Simulation summary

Within Boltzmann transport at a constant relaxation time (r²SCAN's bands fitted to HSE06's, with spin-orbit coupling), BaSrZnP2 (Cmc21, no. 36) (temperature: 900, bands: hse06, doping: 19) is found to have a CRTA Seebeck coefficient α at n_h = 10¹⁹ cm⁻³ and T = 900 K of 460 uV/K, a transport effective mass at a hole density of 10¹⁹ cm⁻³ and 900 K of 0.78 m0, a N_v*K* (p-type, 10¹⁹ cm⁻³, 900 K) of 1.9, a peak thermoelectric power factor (PF) for holes at 900 K with a constant relaxation time of 10 fs of 39.6 μW/(cm K²), a p-type PF_max (best axis, 900 K, τ = 10 fs) of 56.1 μW/(cm K²) and a p-type power factor anisotropy at 900 K (best-axis peak over worst-axis value at the same doping) of 2.6.
Ga2SiTe (I-42d, no. 122) (temperature: 900, bands: hse06, doping: 19) was studied in Boltzmann transport at a constant relaxation time (r²SCAN's bands fitted to HSE06's, with spin-orbit coupling), where its CRTA Seebeck coefficient α at n_h = 10¹⁹ cm⁻³ and T = 900 K equals 402 uV/K, its transport effective mass at a hole density of 10¹⁹ cm⁻³ and 900 K equals 0.43 m0, its N_v*K* (p-type, 10¹⁹ cm⁻³, 900 K) equals 2.4, its peak thermoelectric power factor (PF) for holes at 900 K with a constant relaxation time of 10 fs equals 51.1 μW/(cm K²), its p-type PF_max (best axis, 900 K, τ = 10 fs) equals 51.5 μW/(cm K²) and its p-type power factor anisotropy at 900 K (best-axis peak over worst-axis value at the same doping) equals 1.0.
Within Boltzmann transport at a constant relaxation time (r²SCAN's bands fitted to HSE06's, with spin-orbit coupling), ZnBeSe2 (I-42d, no. 122) (temperature: 900, bands: hse06, doping: 19) is found to have a CRTA Seebeck coefficient α at n_h = 10¹⁹ cm⁻³ and T = 900 K of 465 uV/K, a transport effective mass at a hole density of 10¹⁹ cm⁻³ and 900 K of 0.73 m0, a N_v*K* (p-type, 10¹⁹ cm⁻³, 900 K) of 2.2, a peak thermoelectric power factor (PF) for holes at 900 K with a constant relaxation time of 10 fs of 50.5 μW/(cm K²), a p-type PF_max (best axis, 900 K, τ = 10 fs) of 51.2 μW/(cm K²) and a p-type power factor anisotropy at 900 K (best-axis peak over worst-axis value at the same doping) of 1.0.
monoclinic lanthanum vanadate (temperature: 900, bands: hse06, doping: 19) was studied in Boltzmann transport at a constant relaxation time (r²SCAN's bands fitted to HSE06's, with spin-orbit coupling), where its CRTA Seebeck coefficient α at n_h = 10¹⁹ cm⁻³ and T = 900 K equals 607 uV/K, its transport effective mass at a hole density of 10¹⁹ cm⁻³ and 900 K equals 10.9 m0, its N_v*K* (p-type, 10¹⁹ cm⁻³, 900 K) equals 0.2, its peak thermoelectric power factor (PF) for holes at 900 K with a constant relaxation time of 10 fs equals 10.5 μW/(cm K²), its p-type PF_max (best axis, 900 K, τ = 10 fs) equals 12.5 μW/(cm K²) and its p-type power factor anisotropy at 900 K (best-axis peak over worst-axis value at the same doping) equals 1.4.